Simulation summary

rev-vdW-DF2 gives the reaction cyclo[C(CHCH2)CHCHCHCHCH]* → cyclo[C(CHCH)CHCHCHCHCH]* + H* on Ru(0001) a transition-state C–H bond length for the bond being broken of 1.56 angstrom, a magnitude of the imaginary frequency at the transition state in the rigid-slab approximation of 847 cm^-1, a net atomic Bader charges summed over the adsorbate in the transition state of -0.73 e and a ZPVE correction to the forward barrier height of -0.14 eV.